First-principles data

GLLB-SC gives W4Se5Te3 in P3m1, No. 156 a hole eff. mass (directional harmonic avg.) of 1.135 m_0.
PBEsol gives InGaAlAs3 in Cm, No. 8 (+1% uniaxial deformation along [001]) a hole eff. mass (directional harmonic avg.) of 0.087 m_0, a strain energy of 0.480 meV/atom and a uniaxial normal stress (compression negative) of 0.659 GPa.
AM05 predicts that Cs3BiSbBr9 in P3m1, No. 156 ([11-20], [1-100] shear strain component = +3.38%) has a hole eff. mass (directional harmonic avg.) of 0.995 m_0.
PBE gives HfSi4C5 in R3m, No. 160 a hole eff. mass (directional harmonic avg.) of 0.723 m_0.
LDA predicts that beta-SiBr4 (at a pressure of 1.5 GPa) (remark: doubtful) has a hole eff. mass (directional harmonic avg.) of 2.213 m_0.
PBEsol predicts that InBN2 in R3m, No. 160 has a hole eff. mass (directional harmonic avg.) of 0.297 m_0.
PBEsol predicts that ScInN2 in C2/m, No. 12 (+1% (001) biaxial strain) (remark: doubtful) has a hole eff. mass (directional harmonic avg.) of 0.641 m_0.
PBE gives Li2TaNbO6 in R3, No. 146 ([1-100], [11-20] shear strain component = +4.5%) a hole eff. mass (directional harmonic avg.) of 1.908 m_0.